DFT results

compound & symmetry & functional & distance from cesium to the closest atom in its first coordination shell [Å] & longest center-to-vertex distance in the Cs coordination polyhedron [Å] \\
\hline
Cs2RbTl3I6 & C2/m & HSE & 3.835 & 3.842 \\